First-principles data

NbSiC2 (P3m1, no. 156); MACE-MPA-0 (machine-learned potential); formation energy -0.03 eV/atom